Computed values

SiCl$_{2}$F adsorbate on Mo$_{5}$Si$_{3}$(110), Si-terminated by optB88-vdW//rev-vdW-DF2 (remark: the same calculation in rev-vdW-DF2 missed its lab check) => energy of formation from HF(g), SiH$_{4}$(g), HCl(g) and H$_{2}$(g) -4.04 eV
gas-phase reaction Co(acac)3 → Co(acac)2 + acac, acac: acetylacetonato by r²SCAN-D4//PBE0-D3(BJ) (remark: not checked against measurements; the functionals disagree widely) => reaction enthalpy for bond cleavage at 298 K 248.6 kJ mol⁻¹
gallium nitride, point defect $\mathrm{Be_{Ga}}$, total magnetic moment 1 μB for q = 0 and 0 μB for q = -1 by DD-r²SCAN (remark: this level is far from its measurements) => ΔQ (0/-1) 2.85 amu^½ Å, largest atom displacement on changing charge state, 0/-1 0.46 Å
silicon carbide [P6$_{3}$mc], substitutional Sn on the Si site at the (4,1) stacking fault on the (0001) plane, polytype 4H, Zhdanov numbers along the outward normal of the Si face, net charge 0 by r²SCAN (VASP) => tin Bader net charge at the nearest site to the fault plane 1.5 e, minimum Sn–C separation for the site nearest the fault plane 2.085 Å, off-center displacement of Sn at the site closest to the fault plane 0.00 Å, Bader charge on Sn in the bulk-like region far from the fault 1.5 e, shortest Sn–C bond length far from the fault 2.087 Å, off-site shift Δr(Sn) at a site remote from the fault 0.00 Å